ωB97X-D3(BJ) predicts that gaseous InMe2Ph⁻ (doublet, anion of: dimethyl(phenyl)indium) has a zero-point vibrational energy (ZPVE) of 4.326 eV. r²SCAN + SOC + Boltzmann transport with a constant relaxation time predicts that TiIrGe [No. 62] (at the r2SCAN equilibrium geometry, lattice constants ordered b < a < c) (remark: the same calculation in r2SCAN missed its lab check on Hall coefficients for a constant mean free path) has a 295 K ordinary Hall coeff. (low field, B along a, − for electrons, + for holes) of -1.09 ×10⁻¹⁰ m³/C, an ordinary RH (B ∥ b, B → 0, 295 K) of 0.393 ×10⁻¹⁰ m³/C, a low-field ordinary Hall coefficient RH at 295 K for B ∥ c of -1.27 ×10⁻¹⁰ m³/C and an ordinary Hall effect (OHE) coefficient averaged over orientations at 295 K (weak field, negative for electrons) of -0.657 ×10⁻¹⁰ m³/C. LDA predicts that polar orthorhombic (Pca21) Hf0.5Zr0.5O2 with Al on 3.12% of the cation sites and Ta on 3.12% of the cation sites (0 GPa, Hf15Zr15AlTaO64 quasirandom supercell, single configuration, single domain, 1-axis on the long axis, 3-axis on the polarization vector as defined from cubic fluorite) (remark: not checked against measurements) has an elastic stiffness C11 of 398 GPa, an elastic stiffness C22 of 401 GPa, an elastic stiffness C33 of 388 GPa, an elastic stiffness C23 of 135 GPa, an elastic stiffness C13 of 124 GPa and an elastic stiffness C12 of 159 GPa. harmonic transition-state theory on RPBE//rev-vdW-DF2 gives MoOBr4* → MoOBr3* + Br* on the Si-terminated Mo3Si(110) surface a log10 k_fwd (s⁻¹) at 200 °C of 11.8, a log10 k_fwd (s⁻¹) at 300 °C of 11.9, a log10 k_fwd (s⁻¹) at 400 °C of 12.0, a log10 of the reverse rate constant in s⁻¹ at 300 °C, per site at unit coverages of 8.0 and a log10 of the reactive sticking coefficient at 300 °C of 0.0. HSE06 on r²SCAN geometries gives an In atom (bonded to 5 O and 1 H; to 6 O without the defect; 1.93 Å from the defect) at an O vacancy holding two H (charge 0; as two H on metals; the missing O was bonded to 2 In, 1 Ga and 1 Zn; nearest metals Ga at 2.2 Å, Zn at 2.2 Å, In at 2.2 Å, In at 2.3 Å and In at 3.6 Å) in a-In–Ga–Zn–O with cation ratio In:Ga:Zn = 10:1:1 (remark: such values missed their lab check, which had only other elements; a learned potential made the glass) an indium-115 quadrupolar coupling C_Q of -145 MHz. r²SCAN-D4//ωB97X-D3(BJ) predicts that the gas-phase dissociative ionization e⁻ + Sn(acac) → Sn⁺ + acac + 2 e⁻ (acac: acetylacetonato) (remark: not checked against measurements) has a thermochemical threshold at 0 K of 10.87 eV. CCSD(T)//PBE0-D3(BJ) gives the gas-phase reaction Ti(CH3)2Cp2 → Ti(CH2)Cp2 + CH4 (remark: not checked against measurements) a ΔrH(298 K) of 74.2 kJ/mol. r²SCAN+rVV10 predicts that the band of the Si-O stretch of O bonded to Ga and Si (one mode per cell) at the reacting site after the step O-H* + GaMe3 → O-GaMe2* + CH4 on Q³ α-cristobalite SiO2(101) surface (4.9 SiOH nm⁻²) (cell area 1.6 nm²) (remark: not checked against measurements; the product may have lower forms) has a per-cell infrared absorption intensity for light polarized normal to the surface of 190 km/mol. rev-vdW-DF2 gives MeOH adsorbed on bare Rh(111) (coverage 1.01 per nm², intact) a shortest O_ads–Rh_surf bond distance of 2.24 Å. PBEsol + Boltzmann transport with a constant mean free path gives LiPtAl2 [No. 225] (r2SCAN lattice parameters and atomic positions) (remark: the same calculation in r2SCAN missed its lab check) a Hall carrier density at 295 K from the absolute value of the average Hall coefficient of 2.75 ×10²² cm⁻³ and a Hall mobility μH at 295 K per nanometer of mean free path of 2.13 cm²/Vs. HSE gives arsenic-site oxygen in aluminum arsenide (remark: a charge may not be stable; this method missed its lab check) a (+/0) charge transition level above the VBM of 1.39 eV, a donor ionization energy (+/0) of 0.69 eV, an acceptor ionization energy (0/-) of 1.42 eV and a (0/-) charge transition level below the CBM of 0.67 eV. r²SCAN+rVV10 gives Al-doped rutile TiO2 with 2 Al replacing Ti and 1 O vacancy per 16 formula units (lowest-energy configuration found, (110) film under +2% biaxial strain, space group Cm) (remark: not checked against measurements; the rutile cell can't hold a distortion that may lower it; for one orientation of the dopants) an effective coordination number of Ti of 5.4, a largest deviation of Ti from its ideal lattice site of 0.38 Å and a largest deviation of O from its ideal lattice site of 0.18 Å. PBE0-D3(BJ)//ωB97X-D3(BJ) predicts that the gas-phase dissociation MgH(OEt) → Mg(OEt) + H (remark: not checked against measurements) has a dissociation energy at 0 K of 2.78 eV. LAK on r²SCAN geometries gives an O atom (bonded to 2 In, 1 Ga and 1 Zn; 3.50 Å from the defect) at an O vacancy (charge +2; the missing O was bonded to 2 In, 1 Ga and 1 Zn; nearest metals Ga at 2.1 Å, In at 2.3 Å, Zn at 2.5 Å, In at 2.7 Å and Ga at 3.6 Å) in amorphous In-Ga-Zn oxide (In:Ga:Zn = 1:3:2) (remark: such values missed their lab check; a learned potential made the glass; includes a lasting rearrangement of the glass) a ¹⁷O quadrupole coupling constant (C_Q) of -1.37 MHz. rev-vdW-DF2//r²SCAN+rVV10 gives BMe3 adsorbed on Si(100)-(2×1), with one H on each dimer atom (intact molecule, surface coverage 0.85 nm^-2) (remark: not checked against measurements) a binding energy to the surface (negative if bound) of -0.29 eV. r²SCAN+rVV10 predicts that tricarbonyl(trimethylenemethane)ruthenium adsorbed on a full inhibitor layer of trimethoxy(propyl)silane (bound by Si(nPr)(OMe)3 → SiC5H13O2* + CH3O*; 1.3 per nm²) on bare C54-TiSi2(001) slab (1.57 nm² supercell) (remark: not checked against measurements; the slab has a lower form) has a molecular adsorption energy, E(surface + molecule) − E(surface) − E(molecule) of -0.74 eV. r²SCAN+rVV10 predicts that the reaction Ge-H* + Hf(NMe2)4 → Ge-Hf(NMe2)3* + HNMe2 (Hf(NMe2)4 = tetrakis(dimethylamido)hafnium) on H-covered Si0.5Ge0.5(100)-(2×1) in which both atoms of every dimer carry one H each (1.22 nm² supercell) (remark: one random arrangement of the alloy) has an interatomic distance across the newly formed Hf–Ge bond in the relaxed product of 2.76 Å. HISS gives O vacancy with added F near the amorphous HfO2/amorphous InGaZnO4 interface (depth in a-InGaZnO4 = 1.0 Å, relative to interface 1) (remark: one site in one model; one charge is only metastable; the glass itself may hold the carrier; includes a wider rearrangement of the stack; the same calculation in HSE06 missed its lab check) a defect level (+1/-1) above EV of a-InGaZnO4 of 4.40 eV. PBE0-D3(BJ)/SMD//B3LYP-D4 gives the aqueous reaction Ge(OH)3-OH + HF (Ge-O bond cleavage) (3 additional explicit water molecules, 1 M etchant, associative mechanism) (remark: this method missed its lab check) a free energy of the product complex with respect to the isolated reactants at 25 °C of 4.0 kJ/mol. r²SCAN+rVV10 predicts that atomic nitrogen on the bare Ti(0001) surface (θ = 0.84 nm⁻²) (remark: the slab's magnetism is unchecked; the slab's magnetism is probably much exaggerated) has a shortest N_ads–Ti_surf bond distance of 1.89 Å. ωB97M-V//ωB97X-D3(BJ) gives the gas-phase CrO2Cl2···AlH3 adduct formed prior to ligand exchange to CrH(O)2Cl and AlH2Cl (spin singlet) (remark: not checked against measurements) a relative enthalpy at 298 K (vs. separated reactants) of -35.8 kJ/mol. GGA-PBEsol predicts that anatase TiO2 with 1 N for O and 1 F for O in 16 formula units (lowest arrangement found, stress-free, space group Pmm2) (remark: not checked against measurements) has a frequency of the lowest optical mode at Γ in the 48-atom cell without LO-TO splitting of 69 cm-1 and a highest optical phonon frequency at q = 0 (48-atom cell, no non-analytical correction) of 957 cm-1. GGA-PBEsol predicts that interfacial Ti in the Rh(111)/Si3N4(0001) coincidence interface (beta polymorph of Si3N4) (one solute atom per 1.56 nm², with Si3N4 strained 2% and 2% to fit a 25:3 surface-cell match at 30° rotation) (remark: the same calculation in r2SCAN missed its lab check; an idealized interface, with no sites tried inside the Si3N4; includes a transfer of charge that parted faces wouldn't have) has a Rice-Wang change in work of separation per solute atom, solute on the Si3N4 fracture surface (negative if embrittling) of 1.65 eV. r²SCAN gives an In atom (bonded to 5 O; 2.55 Å from the defect) at interstitial H (charge +1; as a hydroxyl; nearest metals Ga at 2.3 Å, Zn at 2.5 Å, Zn at 2.5 Å, In at 2.6 Å and Zn at 2.7 Å) in non-crystalline InGaZnO4 (remark: not checked against measurements; a learned potential made the glass; without the cell's charged background, about 0.2 eV higher per unit of positive charge; with the core hole its sign may differ) an In 1s BE shift (initial state only) vs. mean In BE of the defect-free film of 0.32 eV and an In 1s binding energy shift without final-state effects, relative to the same atom in the absence of the defect of 0.21 eV. RPBE on rescaled rev-vdW-DF2 geometries predicts that F in place of one Si atom in the top plane of the Si/Ti-terminated Ti5Si3(0001) surface (F relaxes off the site) (remark: the same calculation in rev-vdW-DF2 missed its lab check on pure metals; metastable, as the impurity lies over 1 eV lower away from the site) has a formation energy of substitutional F on the Si site relative to HF(g) − 1/2 H2(g) and Si(s) of 0.35 eV. r²SCAN predicts that a freestanding [100]-oriented nanowire, 0.8 nm in diameter, of dimolybdenum nitride [No. 141] (18 atoms per unit cell, composition Mo12N6) (remark: partly reconstructed from the ideal cut) has a density of states at the Fermi level of 0.495 states/(eV atom). r²SCAN+rVV10 predicts that a free-standing (001) film of 4 cation layers cut from polar orthorhombic (Pca21) Hf0.5Zr0.5O2 (polar axis c, Hf and Zr in alternate planes, with 2 H2O taken up on each face per 26 Å² cell, faces named by its polarization as cut) (remark: not checked against measurements; the film left that phase as it relaxed, and what it became depends on the search) has an average bond length of 3-fold coordinated O at the positive polar surface of 2.09 Å, an average Bader charge on O atoms bonded to 3 cations at the positively polarized surface of -1.30 e, an average bond length of OH coordinated to 2 cations on the positively polarized surface of 2.19 Å and an average net Bader charge of 2-fold cation-coordinated OH at the positive polar surface of -0.70 e. r²SCAN+rVV10 predicts that SiH(NMe2)3 adsorbed on chlorinated monoclinic HfO2(-111), with 2.3 terminal Cl and 6.9 bridging Cl per nm² (intact molecule, surface coverage 0.76 nm^-2) has a deformation energy of the surface of 0.02 eV, an adsorbate contribution to the deformation energy of 0.04 eV, an interaction energy of the deformed adsorbate and surface of -0.71 eV and an adsorption energy contribution from nonlocal vdW correlation of -0.51 eV. rev-vdW-DF2//r²SCAN+rVV10 predicts that the reaction O-[C6H11]* + MoCl5 → O-MoCl4* + [C6H11]Cl at a full inhibitor layer of 3-hexyne (bound by hexyne + H* → C6H11*; 2.7 per nm²), less one molecule per cell, on amorphous TiO2 with 4.1 OH per nm² (1.46 nm² cell) (remark: not checked against measurements; one patch of a glass that a learned potential made; the separated products may be too high) has a reaction energy between isolated reactants and isolated products of -0.50 eV. rev-vdW-DF2 gives Co_3 on clean β-Si3N4(0001) (lowest-lying isomer found, unreacted with the support) (remark: the same calculation in r2SCAN+rVV10 missed its lab check; a much lower form may have been missed; the surface is metastable, as it has a lower form) an Eb/n relative to isolated adatoms (positive = attractive) of 0.14 eV, a binding energy of one atom to the rest of the adsorbed cluster, relative to an isolated adatom (positive if bound) of 0.38 eV, an energy per atom above the bulk-metal reference of 0.51 eV and a cluster binding energy per atom with respect to atoms in vacuum (> 0 if bound) of 4.66 eV. PBEsol on HSE06 geometries predicts that zirconium-site silicon in baddeleyite (zirconium dioxide) (charge -1, spin 1/2, about C1 symmetry, nucleus: O with 3 Zr at 2.08 to 2.14 Å, 2.83 Å from the atom with the most spin) has an isotropic hyperfine parameter a for ¹⁷O of -36.3 MHz, a uniaxial hyperfine constant b of the oxygen-17 nucleus (A∥ = a + 2b) of -3.56 MHz, an oxygen-17 quadrupole coupling constant (QCC) of 0.69 MHz and a net spin within the atom's Voronoi cell of 0.046 electrons. ωB97M-V//ωB97X-D3(BJ) predicts that gaseous AlH2(nBu) (name: butyldihydridoaluminium) (remark: not checked against measurements) has an adiabatic EA of 0.09 eV and a vertical photodetachment energy of the anion of 0.79 eV.